At the DFT-PBEsol level, B substituting for Si at the Σ3 (112)[1-10] symmetric tilt grain boundary in fluorite CoSi2 (boundary loaded with 0.96 solute atoms per nm²) (remark: not checked against measurements) shows an energy of segregation from the same kind of site in bulk CoSi2 to the most stable site (negative if bound) of -0.92 eV.